Y substituting for Ti in L12 TiPt3 in Pm-3m (1 in 8) was studied in r2SCAN+SOC (remark: doubtful), where its energy of substitution equals -0.67 eV.
Within r²SCAN, a neutral P vacancy (site 2 of 6) in In3GaAl2P6 in Cm (36-atom cell) is found to have a mean outward displacement of first-shell atoms from the defect site of -0.204 Å and a largest displacement of a host atom of 0.736 Å.
A neutral N monovacancy (next to 2 Al) in ordered In0.4Al0.6N in C2 (30-atom supercell, elemental reference states) was studied in HSE (remark: doubtful: it includes the strain energy of another functional's geometry), where its defect formation enthalpy ΔH_f equals 3.67 eV.
Within HSE, the (100) surface of TaMo in C2/m (7.9 Å film) (remark: doubtful) is found to have a D(E) averaged from about 0.2 eV below to about 0.2 eV above E_F of 0.451 states/eV per atom.